DFT results

Q: What does r²SCAN+rVV10 give for Cl12SrTa2 in I-42d (no spin)?
A: The energy of formation is -1.87 eV/atom.

Task: estimate the r²SCAN result for NaLiTe in P63mc.
Answer: energy of formation -1.14 eV/atom